According to r2SCAN meta-GGA, Ca3P4O13 (C2/c) has an electron effective mass along [010] of 0.49 m0, an electron mass 12° off the [101] direction of 0.53 m0 and an electron mass 10° off the [10$\bar{1}$] direction of 0.58 m0.
At the r2SCAN+rVV10 level, Na$_{4}$AgBr$_{5}$ (Immm) shows a m$_{e}$* along a of 0.34 m0, an electron effective mass along [010] of 0.35 m0 and a m$_{e}$*[001] of 0.42 m0.
At the r2SCAN meta-GGA level, CaPt2Al3 (P6/mmm) shows a Fermi-level DOS including spin-orbit effects of 0.37 per eV per atom and a cohesive energy including spin-orbit coupling of 4.85 eV per atom.
According to r2SCAN+U, Ba$_{2}$NiPuO$_{6}$ (Fm$\bar{3}$m) has a valence band edge splitting ΔE$_{v}$ between spin channels of 1.01 eV and a conduction band edge splitting ΔE$_{c}$ between spin channels of 1.04 eV.
According to r2SCAN meta-GGA, Pt$_{3}$In (P6$_{3}$/mmc) has an E$_{form}$ of -0.4 eV per atom.
At the r2SCAN meta-GGA level, Ba$_{2}$MgSbO$_{6}$ (R$\bar{3}$m) shows a Bader volume averaged over Ba sites of 22.9 Å³, a Bader volume averaged over Mg sites of 4.5 Å³, a Bader volume averaged over Sb sites of 8.7 Å³ and a Bader volume averaged over O sites of 14.2 Å³.
According to r2SCAN meta-GGA, Sc$_{2}$Cr$_{4}$Ga$_{3}$C$_{3}$ (C2/c) has an ω$_{p}$ of 1.58 eV, an RMS Fermi velocity of 1.88 ×10⁵ m/s, a resistivity–mean free path product (ρλ) of 42.2 ×10⁻¹⁶ Ω m², a lowest plasma frequency ω$_{p}$ of 1.22 eV, a highest plasma frequency ω$_{p}$ in any direction of 1.73 eV and a ρλ along the most favorable axis of 37.3 ×10⁻¹⁶ Ω m².
According to r2SCAN meta-GGA, MnCo3Zn (Cmcm) has a G-modulus of 79.9 GPa, an elastic modulus of 206 GPa, a Poisson's ratio of 0.29, a theoretical density of 8.45 g/cc, a bulk modulus B of 160 GPa and an elastic anisotropy (universal index) of 2.9.